Computed values

ordered SnGe0.5Si1.5N4 (space group No. 6) was studied in r2SCAN, where its energy of mixing from Sn3Si3N8 and Ge3Si3N8 in the Pm structure equals 20.72 meV/atom.